According to DFT (PBEsol), In at the Ga position (site 2 of 2) in Ga2AlAs3 (No. 186) (1 in 12) has a calculated largest gap near EF of 0.608 eV and a calculated HOMO-LUMO energy gap ΔEHL of 0.608 eV.
At the PBE+D3(BJ) level, MgCdCl4 (No. 12) shows a ΔHf of -1.6 eV atom⁻¹.